An In atom (neighbours O at 2.13, 2.15, 2.21, 2.22 and 2.28 Å; H at 1.93 Å; nearest metal Zn at 3.13 Å; 1.92 Å from the defect) at an O vacancy holding one H (charge +1; as H on metal; the missing O was bonded to 3 In; nearest metals In at 1.9 Å, In at 2.3 Å, In at 2.6 Å, Zn at 3.3 Å and Zn at 3.3 Å) in amorphous indium zinc oxide with an atomic In:Zn ratio of 1:1 was studied in HSE06 ΔSCF on r²SCAN geometries (remark: not checked against measurements; a learned potential made the glass; includes a lasting rearrangement of the glass; without the cell's charged background, about 0.2 eV higher per unit of positive charge), where its core-level In 3d binding-energy shift (relative to its element's mean in the defect-free film) equals -0.12 eV.
An In atom (with a share of the trapped electrons; neighbours O at 2.12, 2.14, 2.30 and 2.37 Å; nearest metal In at 2.87 Å; 1.69 Å from the defect) at an O vacancy with one H 4.0 Å away (charge -1; as H on metal; the missing O was bonded to 2 In and 2 Zn; the metals nearest to the vacant site are In at 1.3 Å, In at 1.7 Å, In at 2.8 Å, Zn at 3.8 Å and Ga at 3.8 Å) in amorphous multicomponent oxide with In, Ga and Zn cations in a mole ratio of 3:1:2 was studied in HSE06 ΔSCF on r²SCAN geometries (remark: not checked against measurements; a learned potential made the glass; metals trap two of the electrons, and in HSE06 such forms are almost never as stable as charge +1; without the cell's charged background, about 0.2 eV higher per unit of positive charge), where its core-level In 3d binding-energy shift (relative to its element's mean in the defect-free film) equals -0.38 eV.
Within r²SCAN ΔSCF, the nitrogen–indium complex (N_Se–In_Zn) in zinc-blende ZnSe (charge 0, atom: In with 1 N at 2.12 Å and 3 Se at 2.64 to 2.65 Å, part of the defect) (remark: such values missed their lab check, which had only other elements) is found to have a core-level In 3d binding-energy shift (relative to In on Zn's site at charge +1) of -0.59 eV, an initial-state part of the In 3d shift (relative to In on Zn's site at charge +1) of -0.66 eV and a final-state (screening) part of the In 3d shift (relative to In on Zn's site at charge +1) of 0.07 eV.
Within HSE06 ΔSCF on r²SCAN geometries, an In atom (with a share of the trapped electrons; neighbours O at 2.07, 2.11, 2.21 and 2.64 Å; nearest metal In at 2.74 Å; 3.52 Å from the defect) at interstitial H (charge -1; as a hydroxyl; nearest metals Zn at 2.4 Å, Zn at 2.5 Å, Ga at 2.5 Å, In at 2.8 Å and Ga at 3.0 Å) in amorphous In-Ga-Zn oxide (In:Ga:Zn = 2:1:3) (remark: not checked against measurements; a learned potential made the glass; metals trap two of the electrons, and in HSE06 such forms are almost never as stable as charge +1; includes a lasting rearrangement of the glass; without the cell's charged background, about 0.2 eV higher per unit of positive charge) is found to have a core-level In 3d binding-energy shift (relative to its element's mean in the defect-free film) of -0.14 eV.
An In atom (with a share of the trapped electrons; neighbours O at 2.08, 2.25 and 2.37 Å; nearest metal Zn at 2.81 Å; 2.73 Å from the defect) at interstitial H (charge -1; as a hydroxyl; nearest metals In at 2.3 Å, Zn at 2.5 Å, In at 2.5 Å, In at 2.7 Å and Zn at 3.0 Å) in amorphous multicomponent oxide with In, Ga and Zn cations in a mole ratio of 5:1:3 was studied in LAK ΔSCF on r²SCAN geometries (remark: not checked against measurements; a learned potential made the glass; metals trap two of the electrons, and in HSE06 such forms are almost never as stable as charge +1; includes a lasting rearrangement of the glass; without the cell's charged background, about 0.2 eV higher per unit of positive charge), where its core-level In 3d binding-energy shift (relative to its element's mean in the defect-free film) equals -0.04 eV.
An In atom (with a share of the trapped electrons; neighbours O at 2.05, 2.19, 2.28 and 2.47 Å; nearest metal In at 2.89 Å; 5.79 Å from the defect) at interstitial H (charge -1; as a hydroxyl; nearest metals In at 2.6 Å, In at 2.7 Å, In at 2.8 Å, Zn at 3.2 Å and In at 3.2 Å) in amorphous multicomponent oxide with In, Ga and Zn cations in a mole ratio of 4:1:1 was studied in LAK ΔSCF on r²SCAN geometries (remark: not checked against measurements; a learned potential made the glass; it may ionize in a larger cell; metals trap two of the electrons, and in HSE06 such forms are almost never as stable as charge +1; without the cell's charged background, about 0.2 eV higher per unit of positive charge), where its core-level In 3d binding-energy shift (relative to its element's mean in the defect-free film) equals -0.72 eV.
An In atom (neighbours O at 2.09, 2.17, 2.18, 2.19 and 2.25 Å; nearest metal Ga at 3.06 Å; 3.38 Å from the defect) at interstitial H (charge +1; as a hydroxyl; nearest metals Ga at 2.4 Å, Ga at 2.5 Å, In at 2.6 Å, Ga at 2.7 Å and In at 3.0 Å) in amorphous multicomponent oxide with In, Ga and Zn cations in a mole ratio of 1:2:1 was studied in LAK ΔSCF on r²SCAN geometries (remark: not checked against measurements; a learned potential made the glass; without the cell's charged background, about 0.2 eV higher per unit of positive charge), where its core-level In 3d binding-energy shift (relative to its element's mean in the defect-free film) equals 0.70 eV.
An In atom (bonded to 4 O at 2.07 to 2.25 Å; 2.3 Å from the defect's centre; 5.9 Å into the amorphous InGaZnO4 from the other interface) at an O vacancy (charge +2; 6.4 Å into the amorphous InGaZnO4 from the interface) in a stack of amorphous Al2O3 on amorphous InGaZnO4 was studied in PBEsol ΔSCF on HSE06 geometries (remark: atoms' shifts narrowly missed their lab check; one small model of the interface; includes a wider rearrangement of the stack; atoms move off their sites; the defect has rebonded away from its first site), where its core-level In 3d binding-energy shift (relative to the same atom without the defect) equals 0.75 eV, its initial-state part of the In 3d shift (relative to the same atom without the defect) equals 0.82 eV and its final-state (screening) part of the In 3d shift (relative to the same atom without the defect) equals -0.07 eV.
Within HSE06 ΔSCF on r²SCAN geometries, an In atom (with a share of the trapped electrons; neighbours O at 2.11, 2.18 and 2.25 Å; nearest metal In at 2.89 Å; 4.06 Å from the defect) at interstitial H (charge -1; as a hydroxyl; nearest metals Zn at 2.4 Å, In at 2.5 Å, Zn at 2.7 Å, In at 2.9 Å and In at 3.0 Å) in amorphous multicomponent oxide with In, Ga and Zn cations in a mole ratio of 2:1:2 (remark: not checked against measurements; a learned potential made the glass; it may ionize in a larger cell; metals trap two of the electrons, and in HSE06 such forms are almost never as stable as charge +1; without the cell's charged background, about 0.2 eV higher per unit of positive charge) is found to have a core-level In 3d binding-energy shift (relative to its element's mean in the defect-free film) of -0.54 eV.
Within HSE06 ΔSCF on r²SCAN geometries, an In atom (with a share of the trapped electrons; neighbours O at 2.13, 2.16, 2.23, 2.31 and 2.45 Å; nearest metal Ga at 2.72 Å; 1.86 Å from the defect) at an O vacancy (charge 0; the missing O was bonded to 2 In and 1 Ga; nearest metals Ga at 1.7 Å, In at 1.9 Å, In at 2.4 Å, In at 3.0 Å and Ga at 3.1 Å) in amorphous indium gallium oxide with an atomic In:Ga ratio of 2:1 (remark: not checked against measurements; a learned potential made the glass) is found to have a core-level In 3d binding-energy shift (relative to its element's mean in the defect-free film) of -0.33 eV.
Within LAK ΔSCF on r²SCAN geometries, an In atom (with a share of the trapped electrons; neighbours O at 2.10, 2.12 and 2.15 Å; nearest metal In at 2.72 Å; 2.02 Å from the defect) at an O vacancy (charge 0; the missing O was bonded to 3 In; nearest metals In at 1.8 Å, In at 2.0 Å, In at 2.5 Å, Zn at 3.4 Å and Ga at 3.5 Å) in amorphous In-Ga-Zn oxide (In:Ga:Zn = 2:3:1) (remark: not checked against measurements; a learned potential made the glass) is found to have a core-level In 3d binding-energy shift (relative to its element's mean in the defect-free film) of -0.28 eV.
Within HSE06 ΔSCF on r²SCAN geometries, a ruthenium atom occupying an indium lattice site in zinc-blende InP (charge +1, atom: In with 4 P at 2.55 to 2.63 Å, 4.1 Å from the defect) (remark: such values missed their lab check, which had only other elements; one k-point can split like atoms by about 0.3 eV) is found to have a core-level In 3d binding-energy shift (relative to the perfect crystal) of 0.20 eV.